{"formula": "rhodium monosilicide", "sg": "#62", "case": "Iᵢ migration, at rest I takes a site of Si and pushes that atom out, in the slowest direction, along [100]", "xc": "r2SCAN+rVV10 + harmonic transition-state theory on rescaled r2SCAN geometries and vibrations", "remark": "not checked against measurements; the lowest interstitial has a host atom off its site, which may take a high barrier to reach; the small cell strains the interstitial, raising its energy; the small cell strains the saddle, raising its energy; one saddle of the network is mostly a move of host atoms, with an assumed prefactor; a lower path may have been missed; most of the impurity would be trapped at vacancies, so a measured diffusivity would be lower", "log10 of the diffusivity in m²/s (100 °C)": -50.1, "log10 of the diffusivity in m²/s (400 °C)": -30.7, "log10 of the diffusivity in m²/s (800 °C)": -21.7, "activation energy of diffusion (Arrhenius slope at 400 °C) [eV]": 3.23, "log10 of the diffusion prefactor D0 in m²/s (400 °C)": -6.5}